DFT results

HgZn5Si6As12 [I-4, tetragonal] (gap: own, wavelength: 800, thickness: 500) was studied in r²SCAN with independent particles and r²SCANh's gap, at 800 nm, where its refractive index at 800 nm, if that lies below the direct gap equals 3.51 and its birefringence at 800 nm, if that lies below the direct gap equals 0.027.